Calculated properties

hexagonal Sn3Sc2O9 (P6_3/mcm, No. 193) / r2SCAN / B0 146 GPa
tetragonal Zn2HgMgSe4 (I-42m, No. 121) / QSGW with the vertex / vertex-corrected QSGW band gap 2.53 eV / minimum vertical gap Eg,dir at the vertex-corrected QSGW level 2.53 eV
tetragonal TcSr2O4 (I4/mmm, No. 139) / r²SCAN+rVV10 / formation energy per atom -2.68 eV per atom
monoclinic ZnCu2SiSeS3 (Pc, No. 7) / r2SCAN / density 4.40 g/cm3 / energy above the convex hull of competing phases 11 meV atom⁻¹ / energy of cohesion 3.78 eV per atom